Simulation summary

With transition-state theory on HSE06-D3(BJ)//r2SCAN+rVV10, we obtain for the reaction O-H* + RuCp2 → O-Ru(C5H5)* + CpH (RuCp2 = bis(cyclopentadienyl)ruthenium) at a full inhibitor layer of bis(dimethylamino)dimethylsilane (bound by SiMe2(NMe2)2 + H* → SiC4H12N* + C2H7N; 2.1 per nm²) on a-SiO$_{2}$ (4.1 OH/nm²) (in-plane cell area 1.45 nm², pressure of the gas 10 Pa) (remark: not checked against measurements; an unconfirmed saddle; one patch of a glass that a learned potential made; the slab has a lower form; with estimated vibrations) an activation energy for reaction out of the adsorbed state from the Arrhenius equation at 250 °C of 2.62 eV, a common logarithm of the forward reaction rate coefficient (per second, from the adsorbed state) at 250 °C of -13.7, a log k$_{b}$ (base 10, backward reaction, s⁻¹) at 250 °C of 7.2 and a log10 of the reaction probability per impingement at T = 250 °C of -23.6.